Simulation summary

r2SCAN+rVV10 predicts that the reaction O-H* + O-Ta(NtBu)(NMe2)2* → (O)2Ta(NtBu)(NMe2)* + HNMe2 (later ligand exchange; following O-H* + Ta(NtBu)(NMe2)3 → O-Ta(NtBu)(NMe2)2* + HNMe2; the grafted Ta is bonded to one O of the surface) on a-SiO₂ (4.1 OH/nm²) (simulation cell of area 1.45 nm²) (remark: may be largely strain; one patch of a glass that a learned potential made) has a computed gap of the thin slab with its surface states (after the step, with any gaseous product gone) of 4.35 eV.